otherwise H-terminated Si(001)-(2×1), reaction SnH4(g) → SnH3* + H* (dissociative adsorption) at the two atoms of one dimer (bare Ge and bare Ge), cell cross-section 2.36 nm² parallel to the surface by HSE06-D3(BJ)//r2SCAN+rVV10 (remark: not checked against measurements) => adsorption energy before reaction (negative if bound) -0.61 eV, reaction energy (from the separated reactants to the product) -2.32 eV
amorphous Al2O3 film surface with an areal OH density of 7.2/nm², (ethylcyclopentadienyl)(pyrrolyl)ruthenium adsorbed, 1.11 nm² supercell, gas pressure 10 Pa by transition-state theory on rev-vdW-DF2//r2SCAN+rVV10 (remark: not checked against measurements; one patch of a glass that a learned potential made; the slab has a lower form) => log10 of the equilibrium fractional coverage by the intact molecule, ignoring reactions (250 °C) 0.0
wurtzite GaN with Sc on 50% of the cation sites, (0001) film at -2% biaxial strain, one quasi-random Ga24Sc24N48 cell, uniform polarization reversal through the layered hexagonal structure by DFT (LDA) => spontaneous polarization (half the charge switched along c) 115.3 μC/cm²
low quartz (silica), O–H complex (O_i–H_i), charge +1, C1 symmetry, atom: the defect's H, with 1 O as neighbours by DFT (r2SCAN) => single-atom (Einstein) wavenumber (stiffest axis, with all other atoms held) 3037 cm-1, single-atom (Einstein) wavenumber (middle axis, with all other atoms held) 1459 cm-1, single-atom (Einstein) wavenumber (softest axis, with all other atoms held) 684 cm-1
conversion of adsorbed CH2CHCHCH2 and adsorbed oxygen into adsorbed CH2CHCCH2 and adsorbed OH on Ru(10-15) by harmonic transition-state theory on r2SCAN+rVV10//rev-vdW-DF2 (remark: the same calculation in rev-vdW-DF2 missed its lab check on barriers) => log10 of the forward rate constant in s⁻¹ (200 °C, per site at unit coverages) -7.6, log10 of the forward rate constant in s⁻¹ (300 °C, per site at unit coverages) -4.0, log10 of the forward rate constant in s⁻¹ (400 °C, per site at unit coverages) -1.5, log10 of the backward rate constant in s⁻¹ (300 °C, per site at unit coverages) 1.2
silicon, N in an interstitial position (N_i), neutral charge state, 1 unpaired electron, defect concentration 1 × 10²⁰ cm⁻³ by r2SCAN + T-matrix and Boltzmann transport (remark: this method missed its lab check; leaves out scattering by the defect's spin or reorientation) => mean phonon-defect scattering rate (1 THz) 0.054 ns⁻¹, mean phonon-defect scattering rate (1.5 THz) 0.31 ns⁻¹, mean phonon-defect scattering rate (2 THz) 1.3 ns⁻¹, mean phonon-defect scattering rate (3 THz) 30 ns⁻¹, mean phonon-defect scattering rate (4 THz) 110 ns⁻¹, mean phonon-defect scattering rate (6 THz) 92 ns⁻¹
product complex in the IrF5 + SiH3F abstraction channel of the gas-phase IrF6 + SiH3 reaction, triplet multiplicity by ωB97X-D3(BJ) => Ir-F distance (bond that the reaction breaks) 2.10 Å, Ir-F Mayer bond order (bond that the reaction breaks) 0.29, Si-F distance (bond that the reaction forms) 1.70 Å, Si-F Mayer bond order (bond that the reaction forms) 0.76
AlCl* on Mo(111) by rev-vdW-DF2 (remark: some starts fell apart, so it may be short-lived) => shortest bond from adsorbate Al to surface Mo 2.63 Å, shortest bond from adsorbate Cl to surface Mo 2.50 Å, Al-Cl bond length within the adsorbate 2.37 Å
bare amorphous InGaZnO4 substrate, F atom (in a molecule with no bond to the surface; bonded to C; one of 3 alike) of intact adsorbed CHF3, 0.86 nm⁻² coverage by PBEsol ΔSCF on r2SCAN+rVV10 geometries (remark: its lab check passed, but had no case like this; one small patch, and a learned potential made the glass) => core-level F 1s binding energy (from the vacuum level of the adsorbate-free surface, calibrated to one measured line) 694.04 eV
the Al adatom on Al-terminated L12 Al3Sc(110), ideal cut, lowest-energy termination by DFT (r2SCAN) (remark: not checked against measurements) => Vineyard attempt frequency (along [001]) 34 THz, magnitude of the saddle's imaginary frequency (along [001]) 2.7 THz
single missing O atom in a stack of amorphous HfO2 between two Pt(111) electrodes, 2.1 angstrom from the electrode's outer atomic plane at interface no. 1, bonding partners 2 Hf and 1 Pt, 9.9×10¹³ per square centimetre by LAK (remark: one site in one model; run without spin) => number of Bader electrons that the electrode gains from the defect 0.97
asymmetric 61.9° grain boundary (1 -5 5)/(-7 -1 1) (Σ17) in CsCl-type NiAl by r2SCAN + Landauer transport (remark: this method missed its lab check on pure metals' clean boundaries) => specific resistance 0.752 fΩ m², mean electron reflection probability (incident from the (1 -5 5) grain) 44.5 %, mean electron reflection probability (incident from the (-7 -1 1) grain) 41.8 %, Landauer conductance per area 0.5744 ×10¹⁵ S/m²
glassy Zn2SiO4, reaction Zn-O + H2O → Zn-OH + H-O of one molecule with one Zn-O bond, one representative bond of length 1.9 Å between the attacked Zn (bound to 4 O) and the departing O (bound to 1 Si and 2 Zn, at 113° and 119° to the bond) by transition-state theory on r2SCAN+rVV10 (remark: not checked against measurements; a learned potential made the glass; other bonds change too; includes the molecule's move from another atom, where it may react more easily; rough, as the saddle's unstable mode wasn't resolved; the attacked bond doesn't fully break; a higher saddle may lie on the way; no tunnelling or back reaction) => log10 of the prefactor in s⁻¹ (including the zero-point term, 25 °C) 13.3, log10 of the prefactor in s⁻¹ (including the zero-point term, 400 °C) 13.3, log10 of the prefactor in s⁻¹ (including the zero-point term, 900 °C) 13.4
adsorbed Si2H6 on a bare β-Ga2O3 (010) surface, molecularly adsorbed at 0.73 per nm² by r2SCAN+rVV10 (remark: the surface is metastable, as it has a lower form; at best metastable, as a reacted form is lower in r2SCAN+rVV10) => vacuum level shift on adsorption -0.58 eV
Al in place of Hf at the 180° domain wall on (010) in polar orthorhombic (Pca21) HfO2, with the tetragonal pattern reversed and the polar layers in register, which is locally Pbca, at -2% biaxial strain across the polar axis, charge -1, defect at (0, 0, 0) of the non-polar parent's cell, one defect per 52 Å² of wall by r2SCAN on r2SCAN+rVV10 geometries (remark: not checked against measurements; uncorrected for its images' field, which can attract the wall) => binding energy to the wall (positive if they attract) 0.020 eV, size of its energy difference between the two domains 0.000 eV
Se adatom defect in free-standing monolayer WS2 (2H phase) by hybrid DFT (HSE06) (remark: not checked against measurements) => formation energy when neutral (from solid Se) 1.38 eV
dissociative electron ionisation of an isolated InFCl2 molecule into InCl2⁺, atomic fluorine and 2 outgoing electrons by CCSD(T)//ωB97X-D3(BJ) (remark: not checked against measurements) => thermochemical threshold energy at 0 K 12.66 eV
hydrogenated silicon-rich silicon nitride (SRN, a-SiN:H, H atomic fraction 13%) represented by Si52N56H16, reaction Si-H + H2O → Si-OH + H2 of one molecule with one Si-H bond, at one 1.48 Å bond picked as typical, with the attacked Si bonded to 1 H, 2 N and 1 Si, and the leaving H to 1 Si by r2SCAN on r2SCAN+rVV10 geometries (remark: not checked against measurements; the glass is a bond-switching model) => energy of the molecule beside the bond before it reacts (relative to the free gas and the empty glass) 0.08 eV
conversion of Al(N(CH3)2)2 and TiF4 into Al(N(CH3)2)2F and TiF3 (all adsorbed) on the aluminum-terminated (110) face of Al3Ti by harmonic transition-state theory on RPBE//rev-vdW-DF2 => log10 of the forward rate constant in s⁻¹ (200 °C, per site at unit coverages) 5.8, log10 of the forward rate constant in s⁻¹ (300 °C, per site at unit coverages) 7.1, log10 of the forward rate constant in s⁻¹ (400 °C, per site at unit coverages) 7.9, log10 of the backward rate constant in s⁻¹ (300 °C, per site at unit coverages) 10.6
gas-phase dissociative ionization e⁻ + AsMe2(NCO) → AsMe2⁺ + NCO + 2 e⁻ by PBE0-D3(BJ)//ωB97X-D3(BJ) (remark: not checked against measurements) => thermochemical threshold energy at 0 K 11.34 eV
gaseous TaF5(py)⁻, doublet, anion of: pentafluoro(pyridine)tantalum by ωB97X-D3(BJ) => zero-point energy 2.698 eV
gold [Fm-3m], hop of a single W impurity into an adjacent Au vacancy, jump distance 2.92 Å, fractional displacement (0, 0.5, 0.5) by RPBE + a wind-force scattering model (remark: the same calculation in r2SCAN missed its lab check; the functionals differ widely; not relaxed in its magnetic state; may depend on the cell's size) => electron-wind coefficient K, the wind's effective charge times the resistivity (negative if pushed along the electron flow) (current along the jump) -615 μΩ cm
gas-phase reaction MoOF4 + Si(OOH)(OSiH3)3 → Mo(OOSi(OSiH3)3)(OH)F4, second reactant: a molecular model of a hydroperoxide; surface modeled: silica by PW6B95-D3(BJ)//ωB97X-D3(BJ) (remark: not checked against measurements; another of the model's groups binds in the highest saddle, which may lie too low) => activation enthalpy at 298 K (from separated reactants, singlet path) 71.8 kJ/mol
an isolated pair of neutral Y and Te atoms, lowest electronic state found, relative to the separate atoms by scalar-relativistic PBE0 (remark: not checked against measurements) => interaction energy (2.4 Å apart) -3.637 eV